Calculated properties

- monoclinic indium disilicate (In2Si2O7) (space group No. 12), (010) biaxial strain, ε∥ = -4.5%, ε⊥ = 0: r2SCAN strain energy 69.63 meV per atom, half-trace of the in-plane stress tensor (compression negative) -21.98 GPa
- orthorhombic ZrSPo (space group No. 62), ε_[100] = +2%, uniaxial: r2SCAN+D3(BJ) strain energy 2.879 meV per atom, tension-positive uniaxial stress 1.591 GPa
- orthorhombic Ni2Cu3 (space group No. 71), (100) plane strained biaxially by +1%: MEAM (force field) strain energy 2.064 meV per atom, half-trace of the in-plane stress tensor (compression negative) 2.858 GPa
- LaLuO3 (space group P3m1), -1.5% uniaxial strain along [11-20]: PET-OMAD-S (machine-learned potential) (remark: doubtful: it relaxed to a cell whose proportions differ from the given one's by over 8%) strain energy 1.823 meV per atom, tension-positive uniaxial stress -2.492 GPa
- Co2PdFe4 (space group I4mm), -1.6% biaxial strain in the (110) plane: MACE-MPA-0 (machine-learned potential) strain energy 7.119 meV per atom, half-trace of the in-plane stress tensor (compression negative) -5.963 GPa
- orthorhombic iridium tetrafluoride (IrF4) (space group No. 43), (100) plane strained biaxially by +0.5%: MACE-MPA-0 (machine-learned potential) (remark: doubtful: it relaxed to a cell whose proportions differ from the given one's by over 8%) strain energy 0.076 meV per atom, half-trace of the in-plane stress tensor (compression negative) 0.172 GPa
- AuBe5-type UNi5, (111) biaxial strain, ε∥ = +4.5%, ε⊥ = 0: PBEsol strain energy 67.17 meV per atom, half-trace of the in-plane stress tensor (compression negative) 17.25 GPa
- trigonal SrCuO6I (space group No. 163), (0001) plane strained biaxially by -1%: PET-OMat-S (machine-learned potential) strain energy 1.814 meV per atom, half-trace of the in-plane stress tensor (compression negative) -2.091 GPa
- monoclinic ordered Pb2SnS1.5Se1.5 (space group No. 8), (100) biaxial strain, ε∥ = -1.5%, ε⊥ = 0: PET-OMAD-S (machine-learned potential) strain energy 4.103 meV per atom, half-trace of the in-plane stress tensor (compression negative) -1.717 GPa
- rhombohedral RuCoNi2Si8 (space group No. 166), ε = -3% along [1-100], all other strain components zero: MACE-MPA-0 (machine-learned potential) strain energy 9.031 meV per atom, tension-positive uniaxial stress -7.314 GPa
- monoclinic Ca2LaInS4 (space group No. 10), (001) biaxial strain, ε∥ = +2.4%, ε⊥ = 0: PET-OMat-S (machine-learned potential) strain energy 10.16 meV per atom, half-trace of the in-plane stress tensor (compression negative) 2.508 GPa
- Hg5SSeTe3 (space group R3m), +1.6% biaxial strain in the (0001) plane, other dimensions held: PBEsol strain energy 4.936 meV per atom, half-trace of the in-plane stress tensor (compression negative) 1.534 GPa